Computed values

At the r2SCAN's harmonic phonons, and in part a learned potential's expansion of a structure that it relaxed and DFT didn't level, CdCuLiGeS₄ (I4̄) shows a zero-point shift of the gap, with r2SCAN's phonons of -142 meV, a shift of the gap at 300 K from the static crystal's, with r2SCAN's phonons of -258 meV and a change of the gap with temperature near 300 K, with r2SCAN's phonons of -0.619 meV/K.